Computed values

Zn2STe (R3m), +0.75% biaxial strain in the (0001) plane by DFT-PBEsol => volume 23.7 Å³ per atom
stannite Cu2ZnGeS4 (I-42m) by PET-OMAD-S (machine-learned potential) (remark: without LO-TO splitting) => highest zone-center phonon frequency 363 cm⁻¹
rock-salt LaTe (Fm-3m), -4.5% biaxial strain in the (111) plane by MACE-MPA-0 (machine-learned potential) => energy relative to the unstrained cell 20.96 meV/atom, mean in-plane stress, positive in tension -2.141 GPa
GaAlPSb (Pmm2) by DFT-HSE06 (remark: doubtful: the step to a band edge, which was taken from another method's bands, may not hold here) => calculated smallest direct gap 1.109 eV
trigonal ScAlN2 (P3m1), (0001) in-plane biaxial strain of -3% by DFT-PBE => volume 12.2 Å³ per atom
Ti2AlC MAX phase, (0001) in-plane biaxial strain of +1.5% by DFT-PBEsol => density of states within about 0.2 eV of the Fermi level 0.334 states/eV per atom, energy relative to the unstrained cell 6.525 meV/atom, mean in-plane stress, positive in tension 5.043 GPa
CaAl2Si2-type BaMg2As2 by GW (G0W0@PBE) => calculated smallest direct gap 2.274 eV
cubic K3NaF4 (Pm-3m) by DFT-PBEsol => elastic Debye temperature 355.4 K